Computed values

Calculations on LaTa3O9 in C2/m (+1.6% uniaxial strain along [001], other dimensions held) with PBEsol yield a ΔE vs. the undeformed cell of 3.345 meV atom⁻¹ and a longitudinal stress in uniaxial tension (+) or compression (−) of 5.105 GPa.

With r2SCAN, we obtain for Pb3CdSn2S6 in Cmmm (+1.5% biaxial strain in the (100) plane, other dimensions held) a ΔE vs. the undeformed cell of 4.621 meV atom⁻¹ and an average in-plane stress (σxx + σyy)/2 (tensile > 0) of 1.960 GPa.

With PET-OMAD-S (machine-learned potential), we obtain for PtCoNi2Si4 in Pm (+0.8% uniaxial strain along [010]) a ΔE vs. the undeformed cell of 0.181 meV atom⁻¹ and a longitudinal stress in uniaxial tension (+) or compression (−) of 0.604 GPa.

With PBE, we obtain for PbSnSeTe in R3m (-1.2% biaxial strain in the (0001) plane) a ΔE vs. the undeformed cell of 1.832 meV atom⁻¹ and an average in-plane stress (σxx + σyy)/2 (tensile > 0) of -0.796 GPa.

With PET-OMat-S (machine-learned potential), we obtain for GaBP2 in P3m1 (+1.6% biaxial strain in the (0001) plane, other dimensions held) a ΔE vs. the undeformed cell of 5.794 meV atom⁻¹ and an average in-plane stress (σxx + σyy)/2 (tensile > 0) of 3.505 GPa.

With LDA, we obtain for Mo2S3Se in P3m1 (-0.5% uniaxial strain along [11-20]) a ΔE vs. the undeformed cell of 0.306 meV atom⁻¹ and a longitudinal stress in uniaxial tension (+) or compression (−) of -1.125 GPa.

With PET-MAD-S 1.6 (machine-learned potential), we obtain for ScTi4TaGa8 in C2/m (-3% uniaxial strain along [001], other dimensions held) a ΔE vs. the undeformed cell of 9.016 meV atom⁻¹ and a longitudinal stress in uniaxial tension (+) or compression (−) of -6.095 GPa.

With Buckingham (force field), we obtain for rutile TiO2 in P42/mnm (+1.5% shear strain between [001] and [100]) a ΔE vs. the undeformed cell of 0.873 meV atom⁻¹ and a shear component of the stress tensor of 1.841 GPa.

With PET-OMat-S (machine-learned potential), we obtain for Ti2GaAl in Pmm2 (+1.5% uniaxial strain along [100]) a ΔE vs. the undeformed cell of 1.380 meV atom⁻¹ and a longitudinal stress in uniaxial tension (+) or compression (−) of 1.817 GPa.

With PBE, we obtain for InGaP2 in P3m1 (-0.8% biaxial strain in the (0001) plane) a ΔE vs. the undeformed cell of 1.475 meV atom⁻¹ and an average in-plane stress (σxx + σyy)/2 (tensile > 0) of -1.207 GPa.

With MACE-MPA-0 (machine-learned potential), we obtain for RuCu4Al10 in R-3m (+2.4% biaxial strain in the (0001) plane) a ΔE vs. the undeformed cell of 10.28 meV atom⁻¹ and an average in-plane stress (σxx + σyy)/2 (tensile > 0) of 4.060 GPa.

Calculations on MgTi4O8 in R-3m (+1.5% biaxial strain in the (0001) plane, other dimensions held) with MACE-MPA-0 (machine-learned potential) yield a ΔE vs. the undeformed cell of 5.391 meV atom⁻¹ and an average in-plane stress (σxx + σyy)/2 (tensile > 0) of 4.829 GPa.

With AM05, we obtain for Cd2ZnS3 in I-4m2 (-3% biaxial strain in the (001) plane) a ΔE vs. the undeformed cell of 8.557 meV atom⁻¹ and an average in-plane stress (σxx + σyy)/2 (tensile > 0) of -1.995 GPa.

With PET-OMAD-S (machine-learned potential), we obtain for Sn3Si7 in R3m (+3% uniaxial strain along [11-20], other dimensions held) a ΔE vs. the undeformed cell of 7.317 meV atom⁻¹ and a longitudinal stress in uniaxial tension (+) or compression (−) of 3.204 GPa.

With r2SCAN, we obtain for Mg2Zn5O7 in R3m (+1% biaxial strain in the (10-10) plane) a ΔE vs. the undeformed cell of 1.415 meV atom⁻¹ and an average in-plane stress (σxx + σyy)/2 (tensile > 0) of 1.973 GPa.

With PET-OMat-S (machine-learned potential), we obtain for Sr2AgO4 in I4/mmm (+0.5% uniaxial strain along [100]) a ΔE vs. the undeformed cell of 0.208 meV atom⁻¹ and a longitudinal stress in uniaxial tension (+) or compression (−) of 0.877 GPa.

With PBEsol, we obtain for ZrGe3O8 in C222 (-3% biaxial strain in the (100) plane) a ΔE vs. the undeformed cell of 16.37 meV atom⁻¹ and an average in-plane stress (σxx + σyy)/2 (tensile > 0) of -7.509 GPa.

Calculations on WSeTe in P-6m2 (+1.5% biaxial strain in the (0001) plane) with MACE-MPA-0+D3(BJ) (machine-learned potential) yield a ΔE vs. the undeformed cell of 5.397 meV atom⁻¹ and an average in-plane stress (σxx + σyy)/2 (tensile > 0) of 2.612 GPa.

Calculations on In2Ga2P3Sb in Amm2 (-0.8% uniaxial strain along [100]) with PBE yield a ΔE vs. the undeformed cell of 0.463 meV atom⁻¹ and a longitudinal stress in uniaxial tension (+) or compression (−) of -0.712 GPa.

Calculations on a free-standing 2D crystal of WMoO6 (-1.5% biaxial strain in its plane) with PBE (remark: doubtful) yield a ΔE vs. the undeformed cell of 7.114 meV atom⁻¹.

Calculations on Na3Pb2 in C2/m (+3% shear strain between [001] and [010]) with PET-OMat-S (machine-learned potential) yield a ΔE vs. the undeformed cell of 0.648 meV atom⁻¹ and a shear component of the stress tensor of 0.235 GPa.

With MACE-MPA-0 (machine-learned potential), we obtain for Hf3Nb3C5 in Cm (-3% biaxial strain in the (100) plane) a ΔE vs. the undeformed cell of 36.55 meV atom⁻¹ and an average in-plane stress (σxx + σyy)/2 (tensile > 0) of -15.88 GPa.

Calculations on RuNiBi2 in P-3m1 (+0.8% biaxial strain in the (0001) plane) with MACE-MPA-0 (machine-learned potential) yield a ΔE vs. the undeformed cell of 0.968 meV atom⁻¹ and an average in-plane stress (σxx + σyy)/2 (tensile > 0) of 0.956 GPa.

Calculations on L10 MnGa in P4/mmm (+1.5% biaxial strain in the (001) plane, other dimensions held) with MACE-MPA-0 (machine-learned potential) yield a ΔE vs. the undeformed cell of 4.653 meV atom⁻¹ and an average in-plane stress (σxx + σyy)/2 (tensile > 0) of 3.454 GPa.